compound & symmetry & case & functional & result \\
\hline
Cd2TeO & P-4m2 & - & LAK & density of states within about 0.4 eV of the Fermi energy 0.211 states/eV per atom \\
Ca5NbO6 & C2/m & +1.2% uniaxial strain along [100] & DFT (PBEsol) & density of states within about 0.4 eV of the Fermi energy 0.476 states/eV per atom; energy relative to the unstrained structure 1.094 meV/atom; uniaxial stress (+ tensile, − compressive) 2.321 GPa \\
Mo3SnS7Te & P3m1 & uniaxial strain ε = -0.5% along [1-100] & HSE06+D3(BJ) & density of states within about 0.4 eV of the Fermi energy 0.054 states/eV per atom; energy relative to the unstrained structure 0.297 meV/atom; uniaxial stress (+ tensile, − compressive) -1.039 GPa \\
Hf2AlSi2 & C2/m & - & r²SCAN+SOC & density of states within about 0.4 eV of the Fermi energy 0.378 states/eV per atom \\
Ti2WC2 & Cm & - & optB88-vdW & density of states within about 0.4 eV of the Fermi energy 0.368 states/eV per atom \\
D022 TiAl3 & - & - & HISS & density of states within about 0.4 eV of the Fermi energy 0.326 states/eV per atom; maximum zone-centre phonon frequency ω_max of the modelled cell 372.6 cm^-1 \\
Sr4Ir4AlGaSi2 & I4mm & - & DFT (PBEsol) & density of states within about 0.4 eV of the Fermi energy 0.481 states/eV per atom; shear modulus (VRH average) 39.43 GPa; Young's modulus (Voigt–Reuss–Hill average) 94.12 GPa; maximum zone-centre phonon frequency ω_max of the modelled cell 376.9 cm^-1; ΔE_mix vs. P4mm Sr2Ir2GaSi and P4mm Sr2Ir2AlSi -0.364 meV/atom; Poisson's ratio (Hill) 0.194 \\
PdAuCuIn & P-1 & - & SG4 & density of states within about 0.4 eV of the Fermi energy 0.339 states/eV per atom \\
AuSn & I4/mmm & - & HSEsol & density of states within about 0.4 eV of the Fermi energy 0.393 states/eV per atom \\
CrMoNi8 & P4/m & - & HSE06 hybrid DFT & density of states within about 0.4 eV of the Fermi energy 0.631 states/eV per atom; shear modulus (VRH average) 91.00 GPa; Young's modulus (Voigt–Reuss–Hill average) 242.6 GPa; maximum zone-centre phonon frequency ω_max of the modelled cell 280.5 cm^-1; ΔE_mix vs. I4/m MoNi4 and I4/m CrNi4 4.909 meV/atom; Poisson's ratio (Hill) 0.333 \\
Ti5Ga & Cmmm & - & DFT-LDA & density of states within about 0.4 eV of the Fermi energy 1.311 states/eV per atom \\
HfNbPd & P4/nmm & - & WC & density of states within about 0.4 eV of the Fermi energy 0.772 states/eV per atom \\
VCrB & Ima2 & - & r2SCAN meta-GGA & density of states within about 0.4 eV of the Fermi energy 0.608 states/eV per atom; maximum zone-centre phonon frequency ω_max of the modelled cell 666.4 cm^-1 \\
Ti6Mo2CuNi3 & I4mm & - & HSE06 hybrid DFT & density of states within about 0.4 eV of the Fermi energy 0.752 states/eV per atom \\
Sr3Ca3Pt3Ag2Au & C2 & (100) biaxial strain, ε = +1.2% & N12 & density of states within about 0.4 eV of the Fermi energy 0.425 states/eV per atom; energy relative to the unstrained structure 2.033 meV/atom; average in-plane normal stress (+ tensile, − compressive) 1.122 GPa \\
Y5ScC4 & C2/m & - & r2SCAN meta-GGA & density of states within about 0.4 eV of the Fermi energy 0.349 states/eV per atom; maximum zone-centre phonon frequency ω_max of the modelled cell 584.1 cm^-1; ΔE_mix vs. P-3m1 Y3C2 and P-3m1 Sc3C2 31.39 meV/atom \\